Simulation summary

reaction NH* → H* + N* on Al/Ni-terminated NiAl(110) precovered with 7.5 Al(CH3) per nm², 0.94 nm² cell / optB88-vdW//rev-vdW-DF2 (remark: the same calculation in rev-vdW-DF2 missed its lab check on clean surfaces' barriers; an adsorbed state may be short-lived; the barrier may be too high, as the path starts above the reactants' lowest state; the surface itself rearranges; the layer rearranges into a higher form than its reference, and a lower one may exist) / forward barrier Ea,fwd, referenced to the adsorbed reactant: 2.81 eV
bare (110)-oriented tantalum surface, ordered monolayer of the carboxylic acid C19H38O2 (R-COOH → RCOO* + ½ H2, R = octadecyl), 3.72 molecules per nm², 2 per cell / BEEF-vdW on rev-vdW-DF2 geometries (remark: this kind of calculation missed its lab check; such changes were mostly too negative; a carboxylate has bent over, and binds through its carbon too) / work function shift ΔΦ on coating: -1.23 eV
interstitial H near the interface of Al2O3 on Ge(001), 2.2 Å into the Ge from interface 2, the lower (001) face of Ge against Al2O3, bonded to 1 O at charge +1, bonded to 1 Ge at charge -1 / HSE06 (remark: one site in one model; a metastable level; this method missed its lab check; includes rebonding) / ΔQ = (Σ mi ΔR_i²)^½ between charge states 0 and -1: 11.2 amu^½ Å
oxygen-vacancy–nitrogen complex near the interface of an amorphous Al₂O₃ film on amorphous InGa₃Zn₂O₈, 5.2 Å into the amorphous Al2O3 from interface 1 / r²SCAN (remark: one site in one model; one charge is only metastable; the defect moves or rebonds away from this site; includes a wider rearrangement of the stack; the same calculation in HSE06 missed its lab check) / Fermi level above the amorphous InGa₃Zn₂O₈ VBM at which charge states +5 and +4 have equal formation energy: 0.17 eV / Fermi level above the amorphous InGa₃Zn₂O₈ VBM at which charge states +5 and +3 have equal formation energy: 0.26 eV
tetragonal (P42/nmc) ZrO2 with Al on 6.25% of the cation sites and Ta on 6.25% of the cation sites, clamped to the polar phase's (001) plane at -2% biaxial strain, in its own lowest orientation, one quasi-random Zr28Al2Ta2O64 cell / r2SCAN+rVV10 / mean interatomic distance from Zr to its bonded neighbors: 2.130 Å
hafnon (hafnium silicate), Sc_Hf center, charge -1, atom: Si with 4 O at 1.61 to 1.63 Å, 3.0 Å from the defect / HSE06 ΔSCF on r2SCAN geometries (remark: such values missed their lab check; the frozen core may make Si's shifts 10 to 20% too large) / Si 2p core-level shift (CLS) referenced to the ideal bulk crystal: -0.50 eV
Cl-adsorbed Ge(100) (θ = 9.4 Cl/nm², clean starting surface: p(2×2), buckled dimers), removal of one surface atom as GeCl4(g), 1.28 nm² cell / rev-vdW-DF2//r2SCAN+rVV10 (remark: not checked against measurements; a rebuilt layer, which a real surface needn't reach; an upper bound) / ΔE_removal at the most favorable site found, with any ligands drawn from the surface: 1.12 eV
wurtzite aluminum nitride, Siᵢ center, charge +2 / r2SCAN + T-matrix (remark: not checked against measurements; the defect's scattering is probably a little low; a charged defect's resonance can depend on the cell's size; rough, as a distortion around the defect is nearly unstable) / frequency of the lowest phonon-scattering resonance, sharp or broad, determined from scattering phase shifts: 2.2 THz
zincblende indium phosphide [F4̄3m], nearest-neighbor V_P–Si_In pair, charge 0, atom: Si with 3 P at 2.34 to 2.35 Å, part of the defect / PBEsol ΔSCF on r2SCAN geometries (remark: such values missed their lab check; one k-point can split like atoms by about 0.3 eV; the frozen core may make Si's shifts 10 to 20% too large) / Si 2p core-level shift with respect to Si_In in the +1 charge state: -1.45 eV
monoclinic HfO2 [P21/c], W on Hf's site next to a vacancy of O, charge +2, spin 1, on the O site with 3 Hf at a mean 2.08 Å, about C1 symmetry, nucleus: O with 1 W at 2.00 Å and 2 Hf at 2.12 to 2.14 Å, 2.0 Å from the atom with the most spin / HSE06 / a_iso(¹⁷O): -0.05 MHz / electron–nuclear dipolar coupling constant T for ¹⁷O (A∥ = A_iso + 2T): -3.66 MHz / N↑ − N↓ in the atom's Voronoi cell: 0.100 electrons / p-orbital spin population in the atom's PAW sphere: 0.029 electrons
amorphous oxide of In and Ga in the atomic ratio 1:5, O atom (bonded to 3 Ga; 3.00 Å from the defect) at an O vacancy holding two H (charge +2; as one H on metal and a hydroxyl; the missing O was bonded to 3 Ga; nearest metals Ga at 1.8 Å, Ga at 2.1 Å, Ga at 2.1 Å, Ga at 3.1 Å and Ga at 3.6 Å) / LAK on r2SCAN geometries (remark: such values missed their lab check; a learned potential made the glass) / nuclear quadrupole coupling constant C_Q of ¹⁷O: 2.35 MHz
isolated Sb adatom on Rh(111) at an A step (square microfacet) / r2SCAN+rVV10 (remark: the slab's magnetism may be an artefact) / total-energy difference, adatom at the base of the step minus adatom on the terrace: -1.002 eV
4H-SiC(0001̄) slab whose top C atoms each carry one H, after adsorbing 2.0 O per nm², reaction 1/2 O2(g) → O(surface), 0.98 nm² cell / RPBE//r2SCAN+rVV10 (remark: r2SCAN+rVV10 missed its lab check on metals; a rebuilt layer, which a real surface needn't reach; on the hexagonally stacked one of this polytype's two terraces) / mean ΔE_rxn from zero up to this coverage: -1.70 eV / average reaction energy from 1.0 per nm² to this coverage: -1.85 eV
Ru(0001) with 0.25 ML of O in hcp hollows, (2×2), band of the skeletal bend at N bonded to two C and Ti (mixed with the skeletal bend at Ti bonded to three N, two O and three Ru; 2 modes per cell) at the reacting site after the step Ti(NMe2)4 → Ti(NMe2)3* + NMe2*, 1.0 nm² cell / r2SCAN+rVV10 (remark: not checked against measurements; the product may have lower forms) / IIR per cell (E ⊥ surface): 0.9 km/mol
substitutionally Hf-doped Zn₂SnO₄ (P₄₁₂₂) (6.25% of Zn sites, 1.5×10²¹ cm⁻³), periodic array of neutral dopants, site beside 6 O, at the undoped r2SCAN lattice, site symmetry 2, no spin-orbit coupling / HSE06 on r2SCAN geometries (remark: not checked against measurements; another form is close in energy, and other methods may prefer it) / EF − E_CBM: 1.974 eV
shorted capacitor of polar (Pca21) Hf0.5Zr0.5O2 (001) on Ti-ended TiN(111) and under Mo(110), 8 cation planes thick, ordered alloy, rock-salt TiN and bcc Mo strained to fit the film, abrupt single-domain model, polarization counted from cubic fluorite, polarized away from the top interface, planes counted from the interface that the polarization points away from / r2SCAN+rVV10 (remark: not checked against measurements; the film became distorted at an interface) / mean QTAIM charge of the cations in cation plane 7: 2.54 e / mean QTAIM charge of the cations in cation plane 8: 1.97 e
rocksalt magnesium oxide, Ga_Mg center, charge 0, spin 1/2, about Oh symmetry, nucleus: Ga with 6 O at 2.16 to 2.19 Å, part of the defect and with the most spin / HSE06 (remark: this charge is never the stable one; the isotropic part lacks core polarization) / principal value of A(⁶⁹Ga) closest to zero: 8206 MHz / middle principal value of A(⁶⁹Ga) by magnitude: 8206 MHz / largest-magnitude principal value of the ⁶⁹Ga hyperfine tensor: 8206 MHz
hydroxylated α-cristobalite SiO₂(101) (single silanols, 4.9 OH/nm²), reaction Al-O-H* + TiCl4 → Al-O-TiCl3* + HCl (next cycle's ligand exchange; following O-H* + AlMe3 → O-AlMe2* + CH4 and then O-AlMe2* + H2O → O-AlMe(OH)* + CH4 and then O-AlMe(OH)* + H2O → O-Al(OH)2* + CH4; the grafted Al is bonded to one O and one OH of the surface), 1.63 nm² cell / r2SCAN+rVV10 (remark: not checked against measurements; the starting surface has a lower form) / ΔE_ads of the pre-reaction complex (negative when bound): -1.17 eV / net energy change from isolated reactants to isolated products: -0.55 eV / reaction energy ΔEr before product desorption, referenced to the separated reactants: -0.77 eV / energy required to desorb the gaseous product: 0.22 eV
hydroxylated monoclinic ZrO₂(1̄11) surface (4.5 bridging OH/nm²), Cl atom (bonded to Zr of the surface; accepting 2 H bonds from O) of reacted SOCl2 (split into OS (on O and Zr), HCl (with H from the slab, on Zr) and Cl (on Zr)), coverage 0.75 per nm² / HSE06 ΔSCF on r2SCAN+rVV10 geometries (remark: its lab check passed, but had no case like this; other products may be lower) / binding energy Eb of the chlorine 2p3/2 level with respect to the vacuum level of the surface without adsorbates (calibrated to one measured line): 202.17 eV
bare Ir(111), gain peak (mostly the rock of CH3 bonded to C) in the infrared difference spectrum (after less before, reacting groups only, field normal to the surface, 20 cm-1 line width) of the step ZnEt2 → ZnEt* + Et*, 1.0 nm² cell / r2SCAN+rVV10 (remark: such values missed their lab check in r2SCAN+rVV10; noisy force constants; the product may have lower forms) / harmonic frequency: 1135 cm^-1
single Ta adatom on unpassivated W-terminated WC(0001) / transition-state theory on RPBE with r2SCAN+rVV10's prefactor (remark: the same calculation in r2SCAN+rVV10 missed its lab check on barriers) / single-path hopping rate in the most favourable direction at 25 °C: 990000 s⁻¹ / single-path hopping rate in the most favourable direction at 100 °C: 1.9e+07 s⁻¹ / single-path hopping rate in the most favourable direction at 250 °C: 5.4e+08 s⁻¹ / single-path hopping rate in the most favourable direction at 400 °C: 3.5e+09 s⁻¹
reaction SiH₂Cl₂* → SiH₂Cl* + Cl* on Si-terminated NbSi₂(101̄2) precovered with 7.8 CH₃ per nm², 1.53 nm² cell / optB88-vdW//rev-vdW-DF2 (remark: the same calculation in rev-vdW-DF2 missed its lab check on clean surfaces' barriers; the surface itself rearranges; the layer rearranges into a higher form than its reference, and a lower one may exist; may include a further rebuilding of the surface; any barrier to entering the layer is left out) / apparent activation barrier, referenced to the gas-phase reactant: 0.71 eV
2H-WSe2 [P63/mmc], Cl on Se's site next to Mo on W's site, 2H polytype, at the measured lattice, charge +1, atom: Mo with 1 Cl at 2.47 Å and 5 Se at 2.52 to 2.53 Å, part of the defect / r²SCAN / ground-state partial charge on molybdenum from Bader analysis: 1.01 e
amorphous oxide of In and Zn in the atomic ratio 1:5, Zn atom (bonded to 4 O; 3.89 Å from the defect) at an O vacancy (charge 0; the missing O was bonded to 4 Zn; nearest metals Zn at 1.6 Å, Zn at 1.7 Å, Zn at 1.8 Å, Zn at 2.0 Å and Zn at 3.4 Å) / HSE06 on r2SCAN geometries (remark: such values missed their lab check; a learned potential made the glass) / ⁶⁷Zn quadrupolar coupling constant C_Q: 16.3 MHz